Simulation summary

r2SCAN meta-GGA predicts that PdSn7W8O32 (C2) has a B0 of 82 GPa.